Calculated properties

Within r2SCAN+rVV10, FGT (space group P63/mmc, #194) is found to have an absorption of a small sphere in water (400 to 700 nm) of 18 μm²/μm³ and an absorption of a small sphere in water (700 to 1350 nm) of 5.3 μm²/μm³.
Within r2SCAN, lanthanum fluoride (space group P63/mmc, #194) is found to have a nearest neighbours (La–F) of 2.40 Å.
Within r2SCAN, Mg2Zn2In (space group Cmmm, #65) is found to have a plasma frequency of 8.42 eV, a rms Fermi velocity of 12.8 ×10⁵ m/s, a resistivity times mean free path of 9.30 ×10⁻¹⁶ Ω m², a lowest plasma frequency of 7.93 eV, a highest plasma frequency of 9.04 eV and a resistivity times mean free path along best axis of 8.39 ×10⁻¹⁶ Ω m².
Within r2SCAN, Pt9Cu2Zn (space group P4/mmm, #123) is found to have an electrons per atom (filled shells, Pt 5d) of 9.0, a band centre from the Fermi level (filled shells, Pt 5d) of -3.44 eV, an electrons per atom (filled shells, Cu 3d) of 9.7, a band centre from the Fermi level (filled shells, Cu 3d) of -2.37 eV, an electrons per atom (filled shells, Zn 3d) of 10 and a band centre from the Fermi level (filled shells, Zn 3d) of -7.29 eV.
Within r2SCAN, Ti4CoIr (space group P4/mmm, #123) is found to have a nearest neighbours (Ti–Co) of 2.60 Å and a nearest neighbours (Ti–Ir) of 2.68 Å.
Within r2SCAN, Cu3GaSe4 (space group I-42m, #121) is found to have a band centre from the Fermi level (filled shells, Se 4p) of -3.30 eV.
Within r2SCAN, Y2Mo2Ge2C (space group C2/m, #12) is found to have a nearest neighbours (Mo–C) of 2.00 Å, a nearest neighbours (Mo–Ge) of 2.57 Å and a nearest neighbours (Y–C) of 2.61 Å.
KNaPa2O6 (space group R3, #146) was studied in r2SCAN, where its distance to the next valence band equals 0.00 eV.